Computed values

| crystal | symmetry | case | functional | remark | ⁷³Ge isotropic HF parameter a [MHz] | ⁷³Ge dipolar hyperfine constant T (A∥ = a_iso + 2T) [MHz] |
|---|---|---|---|---|---|---|
| alpha-quartz GeO₂ | - | hydrogen interstitial defect (Hᵢ), charge 0, spin 1/2, about C1 symmetry, nucleus: Ge with 3 O at 1.78 to 1.82 Å, with the most spin | HSE06 | this charge is never the stable one; the isotropic part lacks core polarization | -817 | -16.3 |
| zincblende SiGe | - | vacancy-fluorine pair (V_Ge–Fᵢ), an ordered alloy, charge -2, spin 1/2, about Cs symmetry, nucleus: Ge with 3 Si at 2.39 to 2.45 Å, with the most spin, mean of 2 alike | r2SCAN on HSE06 geometries | the isotropic part lacks core polarization | -199 | -9.03 |
| diamond-cubic Ge | No. 227 | single vacancy (V_Ge), at the measured lattice, charge -3, spin 1/2, about C1 symmetry, nucleus: Ge with 3 Ge at 2.49 to 2.53 Å, with the most spin | DD-PBE0 on HSE06 geometries | probably depends on the cell's size; sensitive to the k-mesh; the isotropic part lacks core polarization | -142 | -5.66 |
| alpha-quartz SiO₂ | No. 154 | germanium-oxygen pair (Ge_Si–Oᵢ), charge -1, spin 1/2, about C1 symmetry, nucleus: Ge with 5 O at 1.76 to 1.91 Å, part of the defect, 1.91 Å from the atom with the most spin | r2SCAN on HSE06 geometries | the isotropic part lacks core polarization | 34.3 | 1.03 |
| β-Si3N4 | P63/m | Ge on Si's site next to interstitial O, charge -1, spin 1/2, about C1 symmetry, nucleus: Ge with 4 N at 1.82 to 1.83 Å, part of the defect, 2.71 Å from the atom with the most spin | DD-PBE0 on HSE06 geometries | this charge is never the stable one; the isotropic part lacks core polarization | 0.20 | -0.16 |